DFT results

[r2SCAN+rVV10] amorphous SiO2 with 4.1 Si-CH3 groups/nm², reaction SiMe3(NMe2) → SiMe3* + NMe2* (opening one of the surface's Si-O bonds; SiMe3(NMe2) = (dimethylamino)trimethylsilane), 1.45 nm² cell (remark: an unconfirmed saddle; one patch of a glass that a learned potential made; the slab may have a lower form): d_TS(Si–O) of the bond formed in the reaction = 1.71 Å, d_TS(N–Si) of the bond formed in the reaction = 1.77 Å, d_TS(Si–N) of the bond cleaved in the reaction = 2.62 Å, d_TS(O–Si) of the bond cleaved in the reaction = 2.21 Å, lower bound for the imaginary normal-mode frequency of the first-order saddle point = 44 cm⁻¹